{"formula": "PtNi4Cu5", "sg": "P4/mmm", "xc": "PBEsol", "remark": "without LO-TO splitting", "highest-frequency Γ mode without LO–TO splitting [cm⁻¹]": 274}